First-principles data

α-FeSi2 on diamond(110)
functional: r2SCAN
specific interface energy γ_i: 4.60 J/m^2

Co (0001) [P63/mmc]/Cr5B3 (101) [I4/mcm] interface
functional: r²SCAN+rVV10
work per unit area to separate the interface into two free surfaces: 5.49 J/m^2
shortest distance across the interface: 2.01 angstrom
interfacial contact potential: 0.35 eV